## CuGa15Si16O48 in No. 157, (10-11) facet
r2SCAN meta-GGA results
surface energy: 1.20 J/m2

## Sc5Al in No. 63
r2SCAN meta-GGA results
remark: the magnetic order is undecided
magnetic moment: 0.46 μB/atom

## Zr4TaC4 in No. 87
r2SCAN meta-GGA results
shear modulus: 128 GPa
Young's modulus: 318 GPa

## FeCo5Ge3 in No. 193
r2SCAN meta-GGA results
spin polarisation of the current, negative for the minority spin: 42 %
lowest plasma frequency of any direction: 2.07 eV
highest plasma frequency of any direction: 2.85 eV
resistivity times mean free path: 22.9 10⁻¹⁶ Ω m²
resistivity times mean free path, along the best axis: 14.7 10⁻¹⁶ Ω m²
resistivity times mean free path, along the worst axis: 31.7 10⁻¹⁶ Ω m²

## Ag2PbHgTeSe3 in Cm
r2SCAN+rVV10 results
density: 6.92 g/cm³
energy above competing phases: 131 meV/atom
cohesive energy: 2.75 eV/atom
states at Fermi level: 0.13 per eV per atom

## Be8HgCd7Ge16P32 in I-4
r2SCANh results
theoretical band gap: 1.76 eV

## CaNH in I4mm
derived from HSE06, and from the study of self-trapping (r2SCAN, with the carrier's self-interaction removed) results
theoretical band gap less the depth of the self-trapped hole's level: 2.73 eV

## TiWCu in No. 129
r2SCAN meta-GGA results
volume: 14.6 Å³/atom

## Sc4ZnAl3 in No. 166
r2SCAN meta-GGA results
shear modulus: 48 GPa
Young's modulus: 121 GPa

## ferroelectric LiNbO3 in R3c
r2SCAN meta-GGA results
depth of the self-trapped electron's level: 0.99 eV
electron self-trapping energy: 0.37 eV
self-trapping energy of an electron on a metal or metalloid: 0.37 eV

## ZnAlSbTe in No. 160, Br dopant on a Te site (Br_Te)
the study of a defect in HSE06 (with r2SCAN+rVV10's lattice and size correction) results
defect's donor level by HSE06, below the conduction-band bottom: 0.32 eV
defect's acceptor level by HSE06, above the valence-band top: 1.73 eV
defect's deepest level by HSE06, from the nearer band edge: 0.32 eV

## PdRh2Nb4Te12 in No. 12, (40-3) facet
r2SCAN+rVV10 results
work function: 5.05 eV